Relaxed structures from a DFT study of As on N's site at the threading edge (a-type) dislocation in GaN (P63mc)

They can include metastable forms and reference structures, such as a clean host or a free molecule. Learned potentials proposed many of the starting structures, and made any amorphous part.

The defect in the dipole's cell (AsGa340N339, charge -2), relaxed in r2SCAN:
680
Lattice="27.1075 0 -0.0001 1.6682 27.6389 -0.0003 0 0 10.3674" pbc="T T T"
Ga 16.005 0.383 0.006
Ga 2.493 0.534 0
Ga 12.625 0.562 0.003
Ga 5.891 0.7 0.002
Ga 9.248 0.714 0.003
Ga 21.112 2.887 -0.001
Ga 17.797 2.955 -0.001
Ga 0.695 3.079 -0.001
Ga 14.432 3.13 0.002
Ga 4.115 3.281 0.001
Ga 11.03 3.333 0.001
Ga 7.577 3.473 0.003
Ga 19.509 5.64 -0.001
Ga 22.755 5.622 -0.001
Ga 21.158 8.382 0.002
Ga 24.29 8.397 0.002
Ga 18.038 8.452 0.002
Ga 27.402 8.504 0.003
Ga 14.958 8.599 0.002
Ga 3.337 8.71 0.003
Ga 11.953 8.811 0.001
Ga 19.647 11.199 0.003
Ga 22.713 11.155 0.001
Ga 25.774 11.229 0.002
Ga 1.678 11.427 0
Ga 16.621 11.352 0.002
Ga 13.633 11.555 0.001
Ga 24.236 13.946 0
Ga 18.191 14.105 0.001
Ga 15.213 14.315 0.001
Ga 12.231 14.526 0.002
Ga 6.12 14.609 0
Ga 9.189 14.64 0.002
Ga 22.722 16.621 0.002
Ga 16.797 17.077 0
Ga 4.578 17.327 0
Ga 13.791 17.261 0.003
Ga 7.655 17.406 0.002
Ga 10.739 17.381 0.004
Ga 18.475 19.828 0
Ga 15.432 19.992 0.003
Ga 6.076 20.147 0.001
Ga 12.338 20.117 0.004
Ga 9.211 20.172 0.003
Ga 20.266 22.649 0.003
Ga 14.043 22.816 0
Ga 7.606 22.911 0
Ga 10.828 22.903 0.001
Ga 22.713 25.004 0.009
Ga 19.22 25.307 0.015
Ga 15.863 25.442 0.001
Ga 9.23 25.643 0.001
Ga 12.532 25.589 0.001
Ga 21.341 19.35 0.257
As 22.246 21.56 0.535
N 27.406 8.514 1.95
N 3.341 8.729 1.944
N 11.938 8.832 1.939
N 6.173 9.138 1.9
N 9.124 9.212 1.89
N 19.651 11.205 1.944
N 22.713 11.161 1.942
N 25.766 11.244 1.942
N 1.666 11.447 1.941
N 16.625 11.365 1.946
N 13.635 11.574 1.943
N 4.598 11.765 1.929
N 10.7 11.845 1.927
N 7.639 11.927 1.924
N 21.196 13.931 1.928
N 24.224 13.968 1.932
N 18.198 14.112 1.941
N 27.217 14.165 1.934
N 15.219 14.332 1.944
N 3.072 14.449 1.936
N 12.24 14.545 1.94
N 6.108 14.624 1.936
N 9.189 14.653 1.937
N 22.705 16.653 1.917
N 19.749 16.81 1.925
N 25.68 16.856 1.913
N 16.798 17.087 1.94
N 1.531 17.157 1.932
N 4.568 17.339 1.939
N 13.793 17.276 1.943
N 7.651 17.414 1.943
N 10.74 17.391 1.944
N 24.026 19.459 1.882
N 18.544 19.801 1.936
N 26.985 19.851 1.924
N 2.956 20.042 1.939
N 15.449 19.993 1.946
N 6.073 20.148 1.946
N 12.34 20.12 1.949
N 9.209 20.173 1.949
N 20.295 22.517 1.902
N 25.085 22.474 1.891
N 17.217 22.646 1.941
N 28.266 22.675 1.935
N 4.383 22.826 1.947
N 22.775 0.141 1.967
N 19.421 0.152 1.967
N 16.006 0.347 1.969
N 26.194 0.313 1.96
N 2.496 0.505 1.963
N 12.619 0.537 1.967
N 5.89 0.682 1.97
N 9.242 0.699 1.971
N 17.799 2.934 1.965
N 21.113 2.871 1.963
N 24.429 2.906 1.963
N 0.7 3.052 1.964
N 14.429 3.104 1.967
N 4.116 3.251 1.969
N 11.026 3.304 1.971
N 7.574 3.466 1.984
N 19.508 5.633 1.96
N 22.757 5.613 1.96
N 16.243 5.732 1.963
N 26.028 5.676 1.961
N 2.247 5.831 1.966
N 12.925 5.911 1.967
N 5.663 6.102 1.978
N 9.51 6.189 1.976
N 21.158 8.384 1.952
N 24.292 8.4 1.951
N 18.035 8.458 1.952
N 14.949 8.612 1.951
N 14.024 22.81 1.952
N 7.606 22.902 1.953
N 10.819 22.897 1.955
N 22.767 24.961 1.977
N 19.225 25.242 1.975
N 26.28 25.215 1.953
N 2.573 25.413 1.954
N 15.85 25.419 1.96
N 5.92 25.569 1.959
N 9.226 25.629 1.963
N 12.523 25.575 1.962
Ga 23.704 21.261 2.538
Ga 19.446 2 2.593
Ga 22.768 1.991 2.591
Ga 26.145 2.144 2.592
Ga 16.078 2.172 2.598
Ga 2.444 2.336 2.596
Ga 12.69 2.37 2.599
Ga 5.876 2.533 2.601
Ga 9.277 2.553 2.601
Ga 21.125 4.711 2.594
Ga 24.401 4.746 2.593
Ga 17.854 4.775 2.594
Ga 0.616 4.882 2.595
Ga 14.542 4.933 2.596
Ga 4.006 5.079 2.602
Ga 11.155 5.137 2.6
Ga 7.559 5.323 2.639
Ga 19.574 7.474 2.596
Ga 22.729 7.453 2.596
Ga 25.885 7.513 2.596
Ga 16.439 7.57 2.597
Ga 1.903 7.652 2.599
Ga 13.349 7.729 2.598
Ga 4.939 7.864 2.601
Ga 10.354 7.938 2.597
Ga 21.17 10.221 2.596
Ga 24.26 10.237 2.595
Ga 18.093 10.298 2.598
Ga 27.329 10.353 2.596
Ga 15.063 10.457 2.597
Ga 3.236 10.568 2.594
Ga 12.073 10.669 2.593
Ga 6.158 10.935 2.595
Ga 9.155 10.992 2.592
Ga 19.653 13.037 2.595
Ga 22.715 12.989 2.591
Ga 25.768 13.077 2.591
Ga 16.65 13.21 2.595
Ga 1.668 13.286 2.59
Ga 13.668 13.419 2.593
Ga 4.632 13.58 2.594
Ga 7.656 13.725 2.595
Ga 10.692 13.654 2.596
Ga 21.185 15.744 2.589
Ga 24.234 15.791 2.59
Ga 18.211 15.955 2.603
Ga 27.232 16 2.585
Ga 15.245 16.182 2.593
Ga 3.094 16.28 2.59
Ga 6.126 16.443 2.594
Ga 12.242 16.373 2.596
Ga 9.192 16.472 2.596
Ga 22.514 18.479 2.55
Ga 19.976 18.662 2.574
Ga 25.596 18.671 2.579
Ga 16.941 18.932 2.59
Ga 1.467 18.993 2.58
Ga 13.867 19.111 2.593
Ga 4.538 19.167 2.59
Ga 7.648 19.242 2.593
Ga 10.766 19.221 2.594
Ga 18.794 21.641 2.617
Ga 26.725 21.675 2.587
Ga 15.597 21.831 2.593
Ga 2.805 21.87 2.582
Ga 6.012 21.979 2.588
Ga 9.214 22.006 2.591
Ga 12.409 21.955 2.592
Ga 20.878 24.151 2.625
Ga 24.607 24.247 2.572
Ga 17.497 24.457 2.582
Ga 28.031 24.49 2.576
Ga 14.158 24.639 2.589
Ga 4.28 24.654 2.585
Ga 7.586 24.737 2.59
Ga 10.866 24.732 2.591
Ga 22.752 26.843 2.588
Ga 19.336 27.043 2.605
Ga 26.188 27.039 2.587
Ga 2.498 27.238 2.589
Ga 15.945 27.243 2.594
Ga 5.893 27.406 2.592
Ga 12.573 27.414 2.594
Ga 9.239 27.472 2.594
Ga 7.671 8.434 2.722
N 23.728 21.267 4.4
N 19.578 7.473 4.544
N 22.73 7.455 4.543
N 25.88 7.514 4.542
N 1.889 7.647 4.537
N 16.449 7.565 4.542
N 13.373 7.714 4.537
N 4.913 7.842 4.53
N 10.395 7.909 4.524
N 7.68 8.147 4.519
N 21.169 10.211 4.538
N 24.264 10.228 4.537
N 18.09 10.284 4.539
N 27.337 10.339 4.536
N 15.059 10.436 4.539
N 3.25 10.547 4.533
N 12.067 10.646 4.532
N 6.177 10.889 4.513
N 9.144 10.952 4.508
N 19.65 13.022 4.532
N 22.716 12.978 4.528
N 25.779 13.062 4.528
N 16.64 13.186 4.537
N 1.691 13.261 4.53
N 13.651 13.39 4.536
N 4.654 13.552 4.526
N 10.678 13.628 4.527
N 7.66 13.701 4.523
N 21.182 15.749 4.518
N 24.235 15.783 4.517
N 18.205 15.934 4.54
N 27.256 15.973 4.521
N 15.224 16.147 4.536
N 3.114 16.255 4.528
N 12.225 16.349 4.535
N 6.135 16.424 4.531
N 9.187 16.454 4.533
N 22.631 18.509 4.468
N 19.822 18.663 4.504
N 25.665 18.65 4.497
N 16.856 18.899 4.529
N 1.499 18.974 4.521
N 13.83 19.092 4.538
N 4.551 19.155 4.534
N 7.647 19.233 4.538
N 10.75 19.209 4.54
N 18.703 21.621 4.545
N 26.736 21.683 4.542
N 15.568 21.83 4.548
N 2.812 21.874 4.54
N 6.013 21.983 4.544
N 9.209 22.009 4.546
N 12.395 21.955 4.547
N 24.605 24.302 4.543
N 17.491 24.496 4.548
N 28.035 24.524 4.543
N 4.282 24.677 4.549
N 19.443 2.029 4.558
N 22.775 2.022 4.557
N 16.082 2.194 4.559
N 26.15 2.179 4.554
N 2.448 2.373 4.559
N 12.689 2.402 4.562
N 5.878 2.559 4.569
N 9.274 2.577 4.57
N 21.127 4.728 4.552
N 17.856 4.792 4.553
N 24.403 4.767 4.552
N 0.614 4.908 4.553
N 14.55 4.95 4.555
N 4.005 5.109 4.563
N 11.16 5.162 4.564
N 7.566 5.334 4.596
N 20.959 24.179 4.575
N 10.862 24.748 4.553
N 14.151 24.662 4.553
N 7.586 24.754 4.552
N 22.759 26.889 4.562
N 19.35 27.053 4.566
N 26.195 27.08 4.553
N 2.504 27.277 4.552
N 15.941 27.28 4.557
N 5.896 27.435 4.557
N 12.567 27.441 4.56
N 9.238 27.495 4.559
Ga 24.076 19.553 5.096
Ga 24.945 22.451 5.135
Ga 19.416 0.161 5.183
Ga 22.767 0.158 5.178
Ga 16.029 0.342 5.186
Ga 26.186 0.34 5.181
Ga 2.494 0.535 5.184
Ga 12.631 0.556 5.186
Ga 5.892 0.7 5.185
Ga 9.25 0.714 5.186
Ga 17.8 2.948 5.184
Ga 21.11 2.881 5.182
Ga 24.427 2.925 5.181
Ga 0.695 3.079 5.184
Ga 14.44 3.117 5.185
Ga 4.115 3.282 5.185
Ga 11.033 3.33 5.184
Ga 7.578 3.473 5.186
Ga 19.509 5.639 5.183
Ga 22.754 5.621 5.183
Ga 16.251 5.738 5.181
Ga 26.021 5.688 5.181
Ga 2.239 5.844 5.179
Ga 12.939 5.916 5.177
Ga 5.666 6.122 5.175
Ga 9.51 6.22 5.172
Ga 21.158 8.384 5.186
Ga 24.289 8.401 5.185
Ga 18.039 8.453 5.186
Ga 27.4 8.508 5.186
Ga 14.959 8.598 5.186
Ga 3.335 8.712 5.187
Ga 11.954 8.809 5.184
Ga 6.211 9.083 5.17
Ga 9.105 9.158 5.163
Ga 19.649 11.206 5.187
Ga 22.711 11.164 5.185
Ga 25.768 11.241 5.184
Ga 1.675 11.431 5.184
Ga 16.623 11.355 5.187
Ga 13.633 11.553 5.185
Ga 4.621 11.739 5.181
Ga 10.688 11.819 5.181
Ga 7.645 11.904 5.18
Ga 21.193 13.958 5.184
Ga 24.221 13.979 5.178
Ga 18.198 14.115 5.186
Ga 27.228 14.153 5.179
Ga 15.213 14.313 5.185
Ga 3.089 14.43 5.181
Ga 12.231 14.525 5.186
Ga 6.118 14.609 5.184
Ga 9.188 14.639 5.185
Ga 22.687 16.74 5.154
Ga 19.767 16.885 5.184
Ga 25.68 16.857 5.172
Ga 1.538 17.143 5.175
Ga 16.794 17.074 5.184
Ga 4.574 17.327 5.183
Ga 13.791 17.26 5.186
Ga 7.653 17.406 5.186
Ga 10.738 17.381 5.187
Ga 18.455 19.809 5.167
Ga 21.316 19.82 5.212
Ga 27 19.849 5.159
Ga 2.957 20.038 5.176
Ga 15.425 19.993 5.182
Ga 6.073 20.146 5.183
Ga 12.334 20.117 5.186
Ga 9.208 20.172 5.186
Ga 20.612 22.187 5.227
Ga 17.258 22.658 5.189
Ga 28.242 22.689 5.172
Ga 4.374 22.837 5.18
Ga 14.038 22.816 5.186
Ga 7.605 22.911 5.184
Ga 10.825 22.903 5.186
Ga 22.732 24.977 5.175
Ga 19.287 25.164 5.186
Ga 26.253 25.231 5.173
Ga 2.561 25.439 5.178
Ga 15.877 25.432 5.182
Ga 5.918 25.588 5.182
Ga 9.23 25.644 5.185
Ga 12.535 25.589 5.184
N 24.145 19.482 7.034
N 22.775 0.143 7.149
N 26.188 0.305 7.145
N 16.003 0.351 7.148
N 2.494 0.503 7.147
N 17.799 2.937 7.15
N 21.113 2.872 7.146
N 24.43 2.906 7.146
N 0.698 3.049 7.147
N 14.428 3.106 7.149
N 19.508 5.635 7.144
N 22.757 5.614 7.143
N 16.243 5.734 7.147
N 26.028 5.676 7.145
N 2.247 5.83 7.149
N 21.158 8.387 7.135
N 24.292 8.402 7.134
N 18.036 8.461 7.136
N 27.406 8.513 7.133
N 14.95 8.616 7.135
N 3.341 8.728 7.127
N 11.939 8.833 7.122
N 6.173 9.137 7.084
N 9.125 9.212 7.074
N 19.652 11.213 7.128
N 22.712 11.166 7.125
N 25.767 11.242 7.124
N 1.667 11.445 7.124
N 16.628 11.373 7.131
N 13.636 11.575 7.127
N 4.599 11.764 7.113
N 10.7 11.845 7.11
N 7.64 11.927 7.107
N 21.197 13.954 7.115
N 24.229 13.961 7.11
N 18.208 14.134 7.126
N 27.221 14.162 7.117
N 15.221 14.334 7.128
N 3.074 14.448 7.119
N 12.241 14.545 7.123
N 6.108 14.624 7.119
N 9.19 14.653 7.121
N 22.727 16.654 7.078
N 19.777 16.9 7.127
N 25.694 16.853 7.102
N 16.794 17.097 7.126
N 1.539 17.159 7.117
N 4.571 17.34 7.123
N 13.792 17.276 7.128
N 7.652 17.415 7.126
N 10.739 17.392 7.128
N 18.46 19.833 7.117
N 27.036 19.859 7.098
N 2.972 20.047 7.119
N 15.419 20.002 7.127
N 6.078 20.15 7.128
N 12.33 20.123 7.132
N 9.207 20.175 7.132
N 24.887 22.418 7.112
N 20.463 22.509 7.123
N 17.244 22.661 7.138
N 28.223 22.673 7.125
N 4.37 22.825 7.133
N 14.031 22.813 7.139
N 7.602 22.903 7.138
N 10.82 22.898 7.14
N 19.217 25.249 7.138
N 26.257 25.189 7.14
N 2.565 25.408 7.139
N 15.85 25.423 7.143
N 5.917 25.568 7.143
N 9.225 25.629 7.146
N 12.523 25.576 7.146
N 19.42 0.158 7.154
N 12.618 0.538 7.15
N 5.889 0.681 7.154
N 9.242 0.699 7.155
N 4.115 3.25 7.153
N 11.025 3.305 7.154
N 7.574 3.466 7.167
N 12.925 5.912 7.15
N 5.663 6.101 7.161
N 9.51 6.189 7.16
N 21.447 19.663 7.157
N 22.76 24.983 7.156
Ga 22.697 18.437 7.742
Ga 25.675 18.673 7.738
Ga 23.527 21.127 7.735
Ga 18.872 21.666 7.715
Ga 26.661 21.66 7.73
Ga 20.872 24.21 7.746
Ga 19.445 2.005 7.776
Ga 22.77 1.993 7.774
Ga 26.142 2.139 7.775
Ga 16.076 2.176 7.778
Ga 2.443 2.334 7.78
Ga 12.69 2.372 7.781
Ga 5.875 2.532 7.784
Ga 9.277 2.553 7.784
Ga 21.126 4.713 7.777
Ga 24.401 4.747 7.777
Ga 17.854 4.777 7.778
Ga 0.615 4.88 7.779
Ga 14.541 4.935 7.778
Ga 4.006 5.078 7.785
Ga 11.155 5.138 7.784
Ga 7.558 5.322 7.823
Ga 19.575 7.476 7.78
Ga 22.729 7.454 7.779
Ga 25.884 7.513 7.779
Ga 16.44 7.573 7.781
Ga 1.903 7.651 7.782
Ga 13.35 7.73 7.781
Ga 4.939 7.863 7.785
Ga 10.355 7.938 7.78
Ga 21.169 10.225 7.779
Ga 24.26 10.239 7.778
Ga 18.096 10.303 7.78
Ga 27.329 10.351 7.779
Ga 15.066 10.461 7.78
Ga 3.237 10.566 7.778
Ga 12.074 10.669 7.777
Ga 6.159 10.934 7.779
Ga 9.155 10.991 7.776
Ga 19.658 13.049 7.775
Ga 22.714 12.996 7.772
Ga 25.772 13.071 7.772
Ga 16.658 13.222 7.777
Ga 1.671 13.283 7.774
Ga 13.67 13.42 7.777
Ga 4.634 13.579 7.778
Ga 7.657 13.724 7.779
Ga 10.692 13.653 7.779
Ga 21.192 15.779 7.76
Ga 24.247 15.777 7.757
Ga 18.232 15.989 7.766
Ga 27.245 15.993 7.766
Ga 15.248 16.184 7.776
Ga 3.099 16.278 7.773
Ga 6.128 16.442 7.778
Ga 12.242 16.372 7.779
Ga 9.193 16.471 7.779
Ga 19.918 18.78 7.779
Ga 16.906 18.949 7.77
Ga 1.497 18.997 7.766
Ga 13.852 19.114 7.776
Ga 4.547 19.17 7.773
Ga 7.649 19.243 7.777
Ga 10.761 19.221 7.778
Ga 15.614 21.834 7.764
Ga 2.784 21.869 7.762
Ga 6.006 21.979 7.771
Ga 9.213 22.007 7.775
Ga 12.412 21.956 7.774
Ga 24.557 24.237 7.756
Ga 17.498 24.471 7.761
Ga 28.017 24.488 7.763
Ga 14.159 24.641 7.771
Ga 4.275 24.654 7.769
Ga 7.585 24.737 7.773
Ga 10.866 24.733 7.774
Ga 22.753 26.855 7.77
Ga 26.179 27.026 7.766
Ga 19.33 27.052 7.768
Ga 2.495 27.235 7.772
Ga 15.943 27.247 7.775
Ga 5.891 27.406 7.775
Ga 12.572 27.415 7.777
Ga 9.238 27.472 7.777
Ga 7.671 8.434 7.906
N 19.445 2.043 9.741
N 22.776 2.026 9.74
N 16.07 2.221 9.74
N 26.149 2.179 9.737
N 2.447 2.372 9.742
N 12.685 2.407 9.745
N 21.128 4.732 9.736
N 17.855 4.798 9.737
N 24.404 4.768 9.735
N 0.614 4.907 9.736
N 14.545 4.959 9.738
N 4.005 5.108 9.747
N 11.158 5.164 9.747
N 19.577 7.474 9.727
N 22.73 7.454 9.727
N 25.882 7.513 9.725
N 1.891 7.645 9.721
N 16.448 7.566 9.726
N 13.371 7.717 9.72
N 4.914 7.841 9.713
N 10.395 7.91 9.708
N 7.681 8.147 9.702
N 21.169 10.208 9.721
N 24.267 10.223 9.72
N 18.088 10.281 9.722
N 27.342 10.332 9.719
N 15.058 10.436 9.722
N 3.253 10.545 9.717
N 12.067 10.648 9.716
N 6.178 10.888 9.697
N 9.145 10.952 9.691
N 19.644 13.014 9.713
N 22.72 12.967 9.71
N 25.793 13.045 9.71
N 16.635 13.184 9.718
N 1.698 13.256 9.713
N 13.651 13.393 9.72
N 4.657 13.551 9.71
N 10.678 13.629 9.71
N 7.661 13.701 9.706
N 21.185 15.723 9.692
N 24.27 15.737 9.69
N 18.191 15.923 9.704
N 27.274 15.961 9.703
N 15.227 16.153 9.72
N 3.122 16.253 9.711
N 12.227 16.35 9.719
N 6.138 16.424 9.714
N 9.189 16.454 9.717
N 22.711 18.378 9.687
N 19.824 18.639 9.735
N 25.709 18.629 9.67
N 16.882 18.916 9.721
N 1.512 18.972 9.709
N 13.838 19.094 9.724
N 4.556 19.155 9.718
N 7.65 19.233 9.722
N 10.754 19.21 9.724
N 23.743 21.2 9.652
N 18.751 21.643 9.686
N 26.735 21.664 9.688
N 15.583 21.828 9.724
N 2.808 21.871 9.719
N 6.012 21.982 9.727
N 9.211 22.009 9.73
N 12.402 21.955 9.73
N 24.59 24.287 9.727
N 20.856 24.402 9.712
N 17.483 24.513 9.737
N 28.028 24.519 9.729
N 4.281 24.676 9.732
N 10.862 24.747 9.737
N 14.149 24.662 9.736
N 7.585 24.753 9.735
N 22.761 26.903 9.748
N 19.319 27.136 9.736
N 26.192 27.08 9.732
N 2.502 27.275 9.735
N 15.934 27.289 9.741
N 5.896 27.435 9.74
N 12.565 27.442 9.743
N 9.237 27.494 9.743
N 5.878 2.558 9.753
N 9.273 2.577 9.754
N 7.565 5.334 9.78
Ga 9.105 9.159 10.347
Ga 24.132 19.426 10.333
Ga 25.047 22.47 10.313
Ga 28.244 22.684 10.349
Ga 19.413 0.18 10.365
Ga 22.768 0.165 10.364
Ga 26.186 0.34 10.364
Ga 24.428 2.927 10.366
Ga 16.249 5.741 10.365
Ga 26.022 5.687 10.365
Ga 2.24 5.843 10.363
Ga 12.935 5.921 10.36
Ga 5.666 6.121 10.359
Ga 9.508 6.221 10.355
Ga 6.211 9.082 10.353
Ga 4.622 11.738 10.365
Ga 10.688 11.82 10.365
Ga 7.646 11.904 10.364
Ga 21.191 13.932 10.364
Ga 27.236 14.143 10.364
Ga 3.093 14.428 10.365
Ga 19.747 16.812 10.365
Ga 25.7 16.828 10.354
Ga 1.548 17.138 10.361
Ga 27.02 19.842 10.353
Ga 2.965 20.038 10.365
Ga 17.243 22.665 10.363
Ga 4.374 22.836 10.362
Ga 26.252 25.239 10.358
Ga 2.56 25.438 10.362
Ga 5.917 25.588 10.366
